First-principles data

crystal & space group & method & result \\
\hline
GeSe2 & Fdd2 & r2SCAN+rVV10 and r2SCAN & second-order elastic constant C11 46.0 GPa; second-order elastic constant C12 11.1 GPa; second-order elastic constant C13 16.3 GPa; second-order elastic constant C22 59.2 GPa; second-order elastic constant C23 7.9 GPa; second-order elastic constant C33 24.1 GPa \\
Al5O3N3 & Pmm2 & r²SCAN & second-order elastic constant C11 358 GPa; second-order elastic constant C12 17.1 GPa; second-order elastic constant C13 113 GPa; second-order elastic constant C22 266 GPa; second-order elastic constant C23 76.3 GPa; second-order elastic constant C33 188 GPa \\
CuAu-I ordered In0.5Ga0.5As & P-4m2 & r2SCAN+rVV10 and r2SCAN & second-order elastic constant C11 121 GPa; second-order elastic constant C12 26.7 GPa; second-order elastic constant C13 50.6 GPa; second-order elastic constant C33 101 GPa; second-order elastic constant C44 46.6 GPa; second-order elastic constant C66 24.1 GPa \\
barium pentafluoroaluminate & P212121 & r²SCAN & second-order elastic constant C44 27.2 GPa; second-order elastic constant C55 26.4 GPa; second-order elastic constant C66 45.5 GPa \\
Cu2MgTiS4 & I-42m & r²SCAN & second-order elastic constant C11 99.7 GPa; second-order elastic constant C12 71.9 GPa; second-order elastic constant C13 66.3 GPa; second-order elastic constant C33 93.8 GPa; second-order elastic constant C44 26.0 GPa; second-order elastic constant C66 33.2 GPa \\
gallium monoxide & P41212 & r²SCAN & second-order elastic constant C11 113 GPa; second-order elastic constant C12 89.2 GPa; second-order elastic constant C13 81.2 GPa; second-order elastic constant C33 213 GPa; second-order elastic constant C44 44.5 GPa; second-order elastic constant C66 62.9 GPa \\
SrCaCuO3 & Imm2 & r2SCAN and HSE06 & second-order elastic constant C44 90.7 GPa; second-order elastic constant C55 45.1 GPa; second-order elastic constant C66 48.6 GPa \\
manganese borohydride & P-4n2 & r2SCAN and HSE06 & second-order elastic constant C11 36.2 GPa; second-order elastic constant C12 28.5 GPa; second-order elastic constant C13 26.6 GPa; second-order elastic constant C33 47.4 GPa; second-order elastic constant C44 10.6 GPa; second-order elastic constant C66 22.0 GPa \\
InNb3O9 & P21 & r²SCAN & second-order elastic constant C11 213 GPa; second-order elastic constant C12 47.3 GPa; second-order elastic constant C13 57.8 GPa; second-order elastic constant C22 197 GPa; second-order elastic constant C23 21.1 GPa; second-order elastic constant C33 174 GPa \\
Ca2Cr2O5 & Ima2 & r2SCAN+U and HSE06 & second-order elastic constant C44 84.0 GPa; second-order elastic constant C55 49.3 GPa; second-order elastic constant C66 59.6 GPa \\
ordered Hg0.2Cd0.8S & R3m & r2SCAN+rVV10 and r2SCAN & second-order elastic constant C11 89.5 GPa; second-order elastic constant C12 52.8 GPa; second-order elastic constant C13 47.1 GPa; second-order elastic constant C33 94.1 GPa; second-order elastic constant C44 13.1 GPa; second-order elastic constant C14 -7.3 GPa \\
K2HAsO4·6H2O & Cc & r²SCAN & second-order elastic constant C11 39.1 GPa; second-order elastic constant C12 20.2 GPa; second-order elastic constant C13 17.9 GPa; second-order elastic constant C22 32.5 GPa; second-order elastic constant C23 18.1 GPa; second-order elastic constant C33 38.7 GPa \\
ordered RuSe0.5S1.5 & P21 & r²SCAN & second-order elastic constant C44 98.0 GPa; second-order elastic constant C55 97.9 GPa; second-order elastic constant C66 97.5 GPa; second-order elastic constant C15 -3.7 GPa; second-order elastic constant C25 -1.8 GPa; second-order elastic constant C35 -6.6 GPa \\
ZnInGaO4 & R3m & r²SCAN & second-order elastic constant C11 267 GPa; second-order elastic constant C12 148 GPa; second-order elastic constant C13 131 GPa; second-order elastic constant C33 274 GPa; second-order elastic constant C44 64.7 GPa; second-order elastic constant C14 -8.7 GPa \\
europium aluminum borate & C2 & r2SCAN and HSE06 & second-order elastic constant C46 -11.9 GPa \\
AgZnAsO4 & I-4 & r²SCAN & second-order elastic constant C11 83.1 GPa; second-order elastic constant C12 61.8 GPa; second-order elastic constant C13 41.4 GPa; second-order elastic constant C33 38.9 GPa; second-order elastic constant C44 20.7 GPa; second-order elastic constant C66 22.9 GPa \\
Ag2In2TeS3 & C2 & r2SCAN+rVV10 and r2SCAN & second-order elastic constant C46 -1.1 GPa \\
Zn4V2O9 & P21 & r²SCAN & second-order elastic constant C11 156 GPa; second-order elastic constant C12 83.0 GPa; second-order elastic constant C13 92.9 GPa; second-order elastic constant C22 155 GPa; second-order elastic constant C23 88.3 GPa; second-order elastic constant C33 180 GPa \\
LaWBO6 & P21 & r²SCAN & second-order elastic constant C46 -8.0 GPa \\
Ba2ScInS5 & Cmc21 & r2SCAN+rVV10 and r2SCAN & second-order elastic constant C44 26.0 GPa; second-order elastic constant C55 35.7 GPa; second-order elastic constant C66 30.9 GPa \\
RhAsS & P213 & r²SCAN & second-order elastic constant C11 339 GPa; second-order elastic constant C12 64.3 GPa; second-order elastic constant C44 83.9 GPa \\
BaCuCoF6 & C2 & r2SCAN+U and HSE06 & second-order elastic constant C46 -10.4 GPa \\
ordered MgTe0.8Se0.2 & P3m1 & r2SCAN+rVV10 and r2SCAN & second-order elastic constant C11 59.2 GPa; second-order elastic constant C12 33.1 GPa; second-order elastic constant C13 28.1 GPa; second-order elastic constant C33 64.5 GPa; second-order elastic constant C44 11.5 GPa; second-order elastic constant C14 -0.3 GPa \\
LuInO3 & P63cm & r²SCAN & second-order elastic constant C11 237 GPa; second-order elastic constant C12 130 GPa; second-order elastic constant C13 120 GPa; second-order elastic constant C33 289 GPa; second-order elastic constant C44 73.1 GPa \\
In4P6N12S & Cm & r²SCAN & second-order elastic constant C11 114 GPa; second-order elastic constant C12 34.8 GPa; second-order elastic constant C13 1.0 GPa; second-order elastic constant C22 201 GPa; second-order elastic constant C23 22.8 GPa; second-order elastic constant C33 177 GPa \\
LaY3O6 & C2 & r²SCAN & second-order elastic constant C44 64.3 GPa; second-order elastic constant C55 47.7 GPa; second-order elastic constant C66 65.3 GPa; second-order elastic constant C15 1.6 GPa; second-order elastic constant C25 0.9 GPa; second-order elastic constant C35 1.4 GPa \\
KCu2NbS4 & Ama2 & r²SCAN & second-order elastic constant C11 41.7 GPa; second-order elastic constant C12 12.8 GPa; second-order elastic constant C13 10.0 GPa; second-order elastic constant C22 33.2 GPa; second-order elastic constant C23 11.2 GPa; second-order elastic constant C33 91.6 GPa \\
BiGaO3 & Pmc21 & r²SCAN & second-order elastic constant C11 226 GPa; second-order elastic constant C12 107 GPa; second-order elastic constant C13 86.3 GPa; second-order elastic constant C22 204 GPa; second-order elastic constant C23 40.0 GPa; second-order elastic constant C33 125 GPa \\
TeSe2 & C2 & r2SCAN+rVV10 and r2SCAN & second-order elastic constant C11 23.7 GPa; second-order elastic constant C12 10.2 GPa; second-order elastic constant C13 24.1 GPa; second-order elastic constant C22 26.9 GPa; second-order elastic constant C23 20.8 GPa; second-order elastic constant C33 80.1 GPa \\
Ag2B2SeS3 & C2 & r²SCAN & second-order elastic constant C11 101 GPa; second-order elastic constant C12 70.5 GPa; second-order elastic constant C13 75.6 GPa; second-order elastic constant C22 141 GPa; second-order elastic constant C23 78.8 GPa; second-order elastic constant C33 149 GPa \\
BaAu2SnS4 & C2221 & r2SCAN+rVV10 and r2SCAN & second-order elastic constant C11 89.3 GPa; second-order elastic constant C12 34.5 GPa; second-order elastic constant C13 36.4 GPa; second-order elastic constant C22 46.3 GPa; second-order elastic constant C23 22.6 GPa; second-order elastic constant C33 46.6 GPa \\
NiTi3Sn2(PO4)6 & R3 & r2SCAN+U and HSE06 & second-order elastic constant C11 103 GPa; second-order elastic constant C12 2.1 GPa; second-order elastic constant C13 35.9 GPa; second-order elastic constant C33 125 GPa; second-order elastic constant C44 47.6 GPa; second-order elastic constant C14 -4.8 GPa \\